DFT results

compound  space group  functional  result
F6 Sn1 Ti1  P1  r²SCAN  maximum thickness-mode coupling k_t² for longitudinal bulk acoustic waves 25.5 %; maximum longitudinal piezoelectric constant e33 1.56 C m⁻²; maximum longitudinal piezoelectric voltage coefficient 244.2 mV m/N; hydrostatic piezoelectric charge coefficient 26.2 pC/N; maximum thickness-shear mode (TSM) coupling k² 30.1 %
Ga1 Mg1 N3 Si1  Cc  r²SCAN  maximum thickness-mode coupling k_t² for longitudinal bulk acoustic waves 6.9 %; maximum longitudinal piezoelectric coefficient d33 5.9 pC/N; maximum longitudinal piezoelectric constant e33 1.50 C m⁻²; highest e31,f of a substrate-clamped film 1.08 C m⁻²; maximum longitudinal piezoelectric voltage coefficient 58.6 mV m/N; maximum energy harvesting figure of merit e31,f²/ε 12.2 GPa
epsilon-VO(PO4)  Cc  r²SCAN  maximum thickness-mode coupling k_t² for longitudinal bulk acoustic waves 19.2 %; maximum longitudinal piezoelectric coefficient d33 20.4 pC/N; maximum longitudinal piezoelectric constant e33 1.10 C m⁻²; highest e31,f of a substrate-clamped film 0.83 C m⁻²; maximum longitudinal piezoelectric voltage coefficient 195.9 mV m/N; maximum energy harvesting figure of merit e31,f²/ε 6.7 GPa
Ba3 O10 Zn7  Pmmm  a symmetry test for piezoelectricity  maximum thickness-mode coupling k_t² for longitudinal bulk acoustic waves 0.0 %; maximum longitudinal piezoelectric coefficient d33 0.0 pC/N; abs(d33) 0.0 pC/N; maximum longitudinal piezoelectric constant e33 0.00 C m⁻²; highest e31,f of a substrate-clamped film 0.00 C m⁻²; maximum longitudinal piezoelectric voltage coefficient 0.0 mV m/N
Be1 Mg1 O4 Zn2  I-42m  r²SCAN  maximum thickness-mode coupling k_t² for longitudinal bulk acoustic waves 3.5 %; maximum longitudinal piezoelectric coefficient d33 4.6 pC/N; maximum longitudinal piezoelectric constant e33 0.84 C m⁻²; highest e31,f of a substrate-clamped film 0.88 C m⁻²; maximum longitudinal piezoelectric voltage coefficient 61.9 mV m/N; maximum energy harvesting figure of merit e31,f²/ε 11.0 GPa
Li1 O3 V1  Pbcn  a symmetry test for piezoelectricity  maximum thickness-mode coupling k_t² for longitudinal bulk acoustic waves 0.0 %; maximum longitudinal piezoelectric coefficient d33 0.0 pC/N; abs(d33) 0.0 pC/N; maximum longitudinal piezoelectric constant e33 0.00 C m⁻²; highest e31,f of a substrate-clamped film 0.00 C m⁻²; maximum longitudinal piezoelectric voltage coefficient 0.0 mV m/N
MgAl2SiN4  P21  r²SCAN  maximum thickness-mode coupling k_t² for longitudinal bulk acoustic waves 7.3 %; maximum longitudinal piezoelectric coefficient d33 5.6 pC/N; maximum longitudinal piezoelectric constant e33 1.51 C m⁻²; highest e31,f of a substrate-clamped film 1.05 C m⁻²; maximum longitudinal piezoelectric voltage coefficient 60.3 mV m/N; maximum energy harvesting figure of merit e31,f²/ε 12.7 GPa
Li2SrCaCu2Si2S8  P1  r²SCAN  maximum thickness-mode coupling k_t² for longitudinal bulk acoustic waves 3.5 %; maximum longitudinal piezoelectric coefficient d33 25.0 pC/N; maximum longitudinal piezoelectric constant e33 0.55 C m⁻²; highest e31,f of a substrate-clamped film 0.90 C m⁻²; maximum longitudinal piezoelectric voltage coefficient 190.3 mV m/N; maximum energy harvesting figure of merit e31,f²/ε 8.1 GPa
As2 Ca1 Si1  Pna2_1  r²SCAN  maximum thickness-mode coupling k_t² for longitudinal bulk acoustic waves 1.9 %; maximum longitudinal piezoelectric coefficient d33 6.0 pC/N; maximum longitudinal piezoelectric constant e33 0.46 C m⁻²; highest e31,f of a substrate-clamped film 0.30 C m⁻²; maximum longitudinal piezoelectric voltage coefficient 46.7 mV m/N; maximum energy harvesting figure of merit e31,f²/ε 0.7 GPa
Li2 N4 W1 Zr1  Pc  r²SCAN  maximum thickness-mode coupling k_t² for longitudinal bulk acoustic waves 22.7 %; maximum longitudinal piezoelectric coefficient d33 26.4 pC/N; maximum longitudinal piezoelectric constant e33 2.79 C m⁻²; highest e31,f of a substrate-clamped film 1.54 C m⁻²; maximum longitudinal piezoelectric voltage coefficient 108.6 mV m/N; maximum energy harvesting figure of merit e31,f²/ε 14.3 GPa
Ge1 O8 Zr3  I-42m  r²SCAN  maximum thickness-mode coupling k_t² for longitudinal bulk acoustic waves 6.1 %; maximum longitudinal piezoelectric coefficient d33 31.8 pC/N; maximum longitudinal piezoelectric constant e33 1.96 C m⁻²; highest e31,f of a substrate-clamped film 3.99 C m⁻²; maximum longitudinal piezoelectric voltage coefficient 104.7 mV m/N; maximum energy harvesting figure of merit e31,f²/ε 56.8 GPa
CaTe  P63/mmc  a symmetry test for piezoelectricity  maximum thickness-mode coupling k_t² for longitudinal bulk acoustic waves 0.0 %; maximum longitudinal piezoelectric coefficient d33 0.0 pC/N; abs(d33) 0.0 pC/N; maximum longitudinal piezoelectric constant e33 0.00 C m⁻²; highest e31,f of a substrate-clamped film 0.00 C m⁻²; maximum longitudinal piezoelectric voltage coefficient 0.0 mV m/N
zinc-blende GaAs  -  r²SCAN  maximum thickness-mode coupling k_t² for longitudinal bulk acoustic waves 0.4 %; maximum longitudinal piezoelectric coefficient d33 2.3 pC/N; maximum longitudinal piezoelectric constant e33 0.28 C m⁻²; highest e31,f of a substrate-clamped film 0.24 C m⁻²; maximum longitudinal piezoelectric voltage coefficient 19.0 mV m/N; maximum energy harvesting figure of merit e31,f²/ε 0.5 GPa